First-principles data

## Ga7Co2Sc3 (P2/m, no. 10)
r²SCAN results
atomic volume: 16.6 Å³/atom